When orthorhombic B [Pnnm] is calculated with r2SCAN meta-GGA, the mean coefficient of linear thermal expansion at 1300 K is 9.0 ppm/°C.
We ran r²SCAN+U on Ba2CrNbO6 [P63/mmc] and found that its mean coefficient of linear thermal expansion at 1000 K is 10.9 ppm/°C and its mean coefficient of linear thermal expansion at 1300 K is 11.0 ppm/°C.